First-principles data

[HSE06] alpha-Al₂O₃ (R3̄c), Si-Si pair (Si_{Al}–Si_{Al}), charge -1, spin 1/2, about C3 symmetry, nucleus: O with 4 Al at 1.87 to 1.98 Å, 2.69 Å from the atom with the most spin, mean of 3 alike (remark: this charge is never the stable one): PAW-sphere p spin population of the atom = 0.033 electrons
[HSE06] monoclinic HfO2 (P21/c), Te on O's site, charge +1, spin 1/2, on the O site with 3 Hf at a mean 2.08 Å, about C1 symmetry, nucleus: O with 3 Hf at 2.05 to 2.16 Å, 3.18 Å from the atom with the most spin (remark: this charge is never the stable one): PAW-sphere p spin population of the atom = 0.016 electrons
[HSE06] rutile TiO₂ (P4₂/mnm), Co incorporated on the Ti sublattice, charge +1, spin 1, about C1 symmetry, nucleus: O with 3 Ti at 1.94 to 1.98 Å, 2.83 Å from the atom with the most spin (remark: this charge is never the stable one): PAW-sphere p spin population of the atom = 0.014 electrons
[HSE06] AlN, Ga-N pair (Ga_{Al}–Nᵢ), charge +1, spin 1, about Cs symmetry, nucleus: N with 1 N at 1.27 Å and 2 Al at 1.88 Å, part of the defect, 1.27 Å from the atom with the most spin: PAW-sphere p spin population of the atom = 0.536 electrons
[HSE06] monoclinic ZrO₂ (P2₁/c), Sr-Ta pair (Sr_{Zr}–Ta_{Zr}), charge 0, spin 1/2, about C1 symmetry, nucleus: O with 2 Zr at 2.04 to 2.10 Å, 1 O at 2.09 Å and 1 Sr at 2.38 Å, with the most spin (remark: this charge is never the stable one): PAW-sphere p spin population of the atom = 0.467 electrons
[HSE06] ordered Hf₀.₅Zr₀.₅O₂ (Pc), Ga-vacancy pair (Ga_{Hf}–V_{O}), polar orthorhombic phase, Hf and Zr in alternate (001) planes, charge -2, spin 1/2, on the O site with 2 Hf and 1 Zr at a mean 2.11 Å, about C1 symmetry, nucleus: O with 2 Zr at 2.10 to 2.15 Å and 1 Hf at 2.14 Å, 4.08 Å from the atom with the most spin: PAW-sphere p spin population of the atom = 0.008 electrons
[HSE06] GaN, B-F pair (B_{Ga}–F_{N}), charge +1, spin 1/2, about C1 symmetry, nucleus: N with 4 Ga at 1.93 to 1.96 Å, 1.96 Å from the atom with the most spin (remark: this charge is never the stable one): PAW-sphere p spin population of the atom = 0.042 electrons
[HSE06] α-quartz SiO₂ (P3₂21), S-O pair (S_{O}–Oᵢ), charge +1, spin 1/2, about C1 symmetry, nucleus: O with 1 S at 1.57 Å and 1 Si at 1.69 Å, 1.57 Å from the atom with the most spin: PAW-sphere p spin population of the atom = 0.181 electrons
[HSE06] β-Si₃N₄, Nb incorporated on the Si sublattice, charge 0, spin 1/2, about Cs symmetry, nucleus: N with 2 Si at 1.69 to 1.70 Å and 1 Nb at 1.95 Å, 1.95 Å from the atom with the most spin: PAW-sphere p spin population of the atom = -0.003 electrons
[HSE06] MgO (Fm-3m), Al on Mg's site next to B on Mg's site, charge +1, spin 1/2, about Cs symmetry, nucleus: O with 1 B at 1.53 Å and 5 Mg at 2.09 to 2.38 Å, 1.53 Å from the atom with the most spin: PAW-sphere p spin population of the atom = 0.020 electrons
[HSE06] h-BN (P63/mmc), B on N's site next to Mg on B's site, at the measured lattice, charge 0, spin 1/2, about C1 symmetry, nucleus: N with 3 B at 1.44 to 1.45 Å, 3.15 Å from the atom with the most spin, mean of 2 alike: PAW-sphere p spin population of the atom = 0.013 electrons
[HSE06] bixbyite Y₂O₃, Fe incorporated on the Y sublattice, charge -2, spin 3/2, on the Y site with 6 O at a mean 2.28 Å, about C1 symmetry, nucleus: O with 1 Fe at 2.14 Å and 3 Y at 2.22 to 2.28 Å, 2.14 Å from the atom with the most spin: PAW-sphere p spin population of the atom = 0.011 electrons
[HSE06] tetragonal SrTiO₃ (I4/mcm), Ru incorporated on the Ti sublattice, charge +2, spin 1, about C1 symmetry, nucleus: O with 1 Ru at 1.91 Å, 1 Ti at 2.09 Å and 3 Sr at 2.75 to 2.79 Å, 1.91 Å from the atom with the most spin (remark: some of the distortion may be the host's own): PAW-sphere p spin population of the atom = 0.137 electrons
[HSE06] beta-Ga₂O₃, Be-Li pair (Be_{Ga}–Liᵢ), charge +1, spin 1/2, on the Ga site with 4 O at a mean 1.84 Å, about Cs symmetry, nucleus: O with 1 Be at 1.56 Å and 2 Ga at 1.83 to 1.94 Å, 2.93 Å from the atom with the most spin, mean of 2 alike: PAW-sphere p spin population of the atom = 0.021 electrons
[HSE06] α-quartz GeO2 (P3121), F on O's site next to Y on Ge's site, charge -1, spin 1/2, about C1 symmetry, nucleus: O with 1 Ge at 1.69 Å and 1 Y at 2.09 Å, 3.38 Å from the atom with the most spin (remark: this charge is never the stable one): PAW-sphere p spin population of the atom = 0.006 electrons